First-principles data

Q: What does r²SCAN give for LaRu3Si2 (#191) (geometry optimized at the r²SCAN level)?
A: The Fermi velocity averaged over the Fermi surface is 4.17 ×10⁵ m/s.

Task: estimate the r²SCAN+SOC result for LaI2 (I4/mmm) (r2SCAN structure) (remark: without dispersion, so weakly bound layers or chains may lie too far apart).
Answer: Fermi velocity averaged over the Fermi surface 4.78 ×10⁵ m/s